First-principles data

## orthorhombic Pt2 Sc1 Si1 (space group Cmcm), r2SCAN-optimized geometry with lattice parameters a < c < b
PBEsol + Boltzmann transport with a constant mean free path results
remark: not checked against measurements
Δρ⊥/ρ0 (orbital, averaged over three axes, Bλ = 100 T·nm): 0.83 %
Δρ⊥/ρ0 (orbital, averaged over three axes, Bλ = 1000 T·nm): 24 %
longitudinal orbital magnetoresistance Δρ/ρ at Bℓ = 100 T nm, averaged over three axes: 0.28 %
longitudinal orbital magnetoresistance Δρ/ρ at Bℓ = 1000 T nm, averaged over three axes: 7.2 %

## a single Al adatom at an A step (with a square microfacet) of Al(111)
RPBE results
E_step − E_terrace (adatom at the lower step edge): -0.645 eV

## α-cristobalite SiO2 cut along the (101) plane and hydroxylated to 4.9 Q³ Si–OH groups per nm², etch step (*O)3Si(OCH3) + HCl(g) → (*O)3SiCl + CH3OH(g) (HCl replacing OCH3), 1.63 nm² surface cell
RPBE//r²SCAN+rVV10 results
remark: not checked against measurements
E_ads of the reactant (negative if bound): -0.12 eV
reaction energy ΔEr (free reactants → free products): 0.06 eV
adsorbed product complex energy with respect to the isolated reactants: 0.22 eV
E_des of the gaseous product: -0.16 eV

## zinc-blende SiGe (space group F-43m), carbon-vacancy pair (C_Si–Vac_Si), an ordered alloy, charge -1, spin 1/2, about Cs symmetry, nucleus: C with 4 Ge at 2.07 to 2.09 Å, part of the defect, 4.51 Å from the atom with the most spin
PBEsol on HSE06 geometries results
remark: the ground state is unsure; may be spin-contaminated; rough, as it's sensitive to the k-mesh
A_iso(¹³C): -2.31 MHz
dipolar ¹³C hyperfine coupling constant T (A∥ = a_iso + 2T): -0.23 MHz

## anatase TiO2 with 2 Ti replaced by Ge in a supercell of 8 formula units, one SQS realization, zero-stress geometry, s.g. C2/m
r²SCAN+rVV10 results
remark: not checked against measurements
lattice constant along the shortest axis: 3.741 Å
middle lattice parameter: 3.754 Å
longest cell parameter: 9.490 Å
cell volume per formula unit: 33.31 Å³
largest deviation of an atom from its ideal position: 0.10 Å

## CH3CH2I* → CH2CH2I* + H* on Ru(0001) already carrying 5.9 × 10¹⁴ CH3/cm², surface cell area 1.02 nm²
optB88-vdW//rev-vdW-DF2 results
remark: the same calculation in rev-vdW-DF2 missed its lab check on clean surfaces' barriers; the saddle is mainly another motion than the bond's breaking; further bonds break past the saddle; the top lies below the separated reactants or products
activation energy from the adsorbed reactant: -0.03 eV

## amorphous-phase HfO2, reaction Hf-O + H2O → Hf-OH + H-O of one molecule with one Hf-O bond, one bond chosen as representative, 2.48 Å long, coordination 7 O at the attacked Hf and 3 Hf at the leaving O, angles to the bond at that O 96° and 138°
r²SCAN on r²SCAN+rVV10 geometries results
remark: the same calculation in r2SCAN+rVV10 missed its lab check on reaction energies; a learned potential made the glass; other bonds change too; the search is unsure in glasses with a metal; includes a lasting rearrangement of the glass; the search may have missed a lower form
E(product) − E(empty glass) − E(free molecule): -0.05 eV

## the reactant complex of the gas-phase reaction Zr(N(CH3)2)4 + cyclo[NHSiH2NHSiH2] → Zr(NHSiH2NHSiH2N(CH3)2)(N(CH3)2)3, singlet; second reactant: a molecular model of a silazane ring of two Si; surface modeled: silicon nitride
ωB97X-D3(BJ) results
r_Zr–Si (extra reactant–reactant bond): 2.79 Å
Mayer bond index of the additional Zr–Si bond joining the two reactants: 0.31
d(Zr–H) of the shorter extra bond linking the two reactants: 2.03 Å
bond order (Mayer) of the shorter extra zirconium–hydrogen bond joining the two reactants: 0.35
r(Zr-H) for the longer additional inter-reactant bond: 2.35 Å
bond order (Mayer) of the longer extra zirconium–hydrogen bond joining the two reactants: 0.18